The (001) surface of C in Ia-3 (6.7 Å film, hydrogen-capped) was studied in DFT-PBEsol, where its ionisation energy equals 3.59 eV.
Within DFT-PBEsol, a substitutional Be impurity at the P site in a sheet of MnPTe3 (1 of 6 replaced) (remark: doubtful) is found to have an E_vac − EF of 4.40 eV.
Within PET-OMAD-S (machine-learned potential), rhombohedral InAlNSb in R3m, rhombohedral is found to have a shear modulus (VRH average) of 23.62 GPa, an isotropic Young's modulus in the Voigt–Reuss–Hill (VRH) scheme of 63.74 GPa, an elastic stiffness constant C11 of 100.3 GPa, an elastic stiffness constant C12 of 59.85 GPa, an elastic stiffness constant C13 of 43.16 GPa and an elastic stiffness constant C33 of 144.3 GPa.
Within HSE06@PBE, the (110) cubic potassium hexafluorosilicate surface (d_slab = 8.6 Å) is found to have an electron affinity χ of 1.21 eV.